Computed values

| Crystal | Space group | Case | Theory | Result |
|---|---|---|---|---|
| Hf2Pd2Cu2InGa | P-4m2 | neutral N interstitial, 32-atom cell | r2SCAN meta-GGA | density of states within about 0.4 eV of the Fermi level 0.320 states/eV per atom |
| Ta$_2$NbV$_3$N$_6$ | P$\bar{6}$, hexagonal | neutral antisite Nb on the Ta sublattice (site 1 of 2), 36-atom supercell | PBEsol+DMFT | largest lasting moment of a d shell in the paramagnet 0.111 μB; largest instantaneous moment of a d shell 1.731 μB |
| RbK3Na2As2 | P3m1 | (11-20) surface plane, 8.0 Å slab | r²SCAN+rVV10 | electron affinity 2.4 eV |
| CdHg$_3$STe$_3$ | Amm2, orthorhombic | - | DFT (PBEsol) | theoretical gap between filled and empty levels 0.000 eV |
| lanthanum orthoantimonate | C2/c, monoclinic | - | r²SCAN+D4 | mean electron effective mass 0.46 electron masses |
| Sc2CoGa | P4/mmm | - | r2SCAN meta-GGA | density of states within about 0.4 eV of the Fermi level 0.442 states/eV per atom; spin polarisation near the Fermi level 20.84 %; largest spin moment on one atom 1.471 μB |
| (110)-oriented Mg$_5$Pd$_4$Sn surface | P4/mmm, tetragonal | 4.4 Å thick layer | DFT (PBEsol) | theoretical band gap 0.0 eV |
| MgCdZn$_2$O$_4$ | Cmmm, orthorhombic | N dopant on an O site (next to 2 Cd, 2 Mg and 2 Zn), 1 out of 16 | DFT (PBEsol) | theoretical widest gap near the Fermi level 0.334 eV; theoretical gap between filled and empty levels 0.000 eV |